DFT results

Calculations on MgIrRhAl in F-43m with GGA-PBEsol (remark: without LO-TO splitting) yield a top optical phonon of 357 cm-1.
Calculations on tetragonal FePt2Ni in #123 with rMS-RPBEl yield a computed band gap of 0.00 eV.
Calculations on orthorhombic ZrV2C2 in #71 (at the lattice parameters of ZrNb2C2) with r2SCAN+SOC yield a computed band gap of 0.00 eV.
With AM05, we obtain for Mg2NiCu in Fm-3m a density of states within about 0.2 eV of the Fermi level of 0.424 states/eV per atom and a mean Fermi velocity of 7.773 10⁵ m/s.
Calculations on cubic MnCu2Ga in #225 (Fm-3m starting geometry) with LDA+SOC yield a net moment of 0.87 μB/atom.
With GFN1-xTB (tight binding), we obtain for trigonal ordered MoS0.5Se1.5 in #156 (-1.5% isotropic strain within the (0001) plane) (remark: doubtful: it relaxed to a cell whose proportions differ from the given one's by over 8%; without LO-TO splitting) a top optical phonon of 366 cm-1.
With r2SCAN+rVV10, we obtain for cubic perovskite BaNbO3 (+2% isotropic strain within the (110) plane) a density of states within about 0.2 eV of the Fermi level of 0.262 states/eV per atom.
Calculations on monoclinic YNaPb2S4 in #10 (at the lattice parameters of YNaSn2S4) with r2SCAN50 yield a computed smallest direct gap of 4.027 eV.
Calculations on HfRuI6 in P-31m with r²SCAN yield a mean electron mass of 1.05 m_e.
With MACE-MPA-0 (machine-learned potential), we obtain for hexagonal molybdenum mononitride in #194 (under +3% shear between [0001] and [11-20]) an energy relative to the unstrained cell of 5.418 meV/atom and a shear stress of 5.790 GPa.
Calculations on orthorhombic ScZrNO2 in #74 with PBEsol0 yield a computed band gap of 1.89 eV.
With RPA@r2SCAN, we obtain for Ca2MoO4 in I4/mmm an energy of formation of -2.62 eV/atom.
Calculations on tetragonal Ir5CuAl4 in #123 (-0.5% isotropic strain within the (001) plane) with rMS-RPBEl yield a computed band gap of 0.00 eV.
With LDA, we obtain for tetragonal Co2FeNi3 in #123 a volume of 10.1 Å³/atom.
With r2SCAN+SOC, we obtain for orthorhombic Ag7Al in #69 a volume of 17.0 Å³/atom.
With GGA-PBEsol, we obtain for CsRbIrCl4Br2 in I-4m2 (+3.6% biaxial strain in the (001) plane, other dimensions held) a spin polarisation near the Fermi level of -70.66 %, a largest spin moment on one atom of 0.535 μB, an energy relative to the unstrained cell of 6.234 meV/atom and a mean in-plane stress, positive in tension of 0.835 GPa.